Simulation summary

Zn2SnGeO6 [R3], neutral Sn-on-Zn antisite (site 2 of 2), 40-atom cell, from the pure elements | WC (remark: doubtful: it includes the strain energy of another functional's geometry) | formation energy: 2.63 eV
Li2RhGa [F-43m], neutral Ga vacancy defect (VGa), 32-atom simulation cell, with respect to the elemental phases | DFT-PBE (remark: doubtful: it includes the strain energy of another functional's geometry) | formation energy: 2.56 eV
HfZrS3Se [P3m1], neutral native Se interstitial (Se_{i}), 24-atom simulation cell, with respect to the elemental phases | DFT-PBE (remark: doubtful: it includes the strain energy of another functional's geometry) | formation energy: 2.34 eV
ScTaGe2Te2 [P4mm], neutral Te antisite on the Ge site (TeGe), 24-atom simulation cell, with respect to the elemental phases | DFT-PBEsol | formation energy: 0.77 eV
φ-AgIn2, neutral Ag vacancy defect (VAg), in the silver-rich limit, using a cell of 24 atoms | DFT-r2SCAN (remark: doubtful: it includes the strain energy of another functional's geometry) | formation energy: 0.43 eV
TiNi5 [F-43m], neutral Ni vacancy defect (VNi) (6-fold site), in the nickel-rich limit, using a cell of 24 atoms | PET-OMat-S (machine-learned potential) | formation energy: 1.25 eV
Al2NP [R3m], neutral native Al interstitial (Al_{i}), 28-atom simulation cell, with respect to the elemental phases | DFT-PBEsol | formation energy: 1.77 eV
ZnO [Imm2], neutral native O interstitial (O_{i}), -4.5% biaxial (110) strain, 32-atom supercell, O-rich conditions | DFT-PBE (remark: doubtful: it includes the strain energy of another functional's geometry) | formation energy: 2.61 eV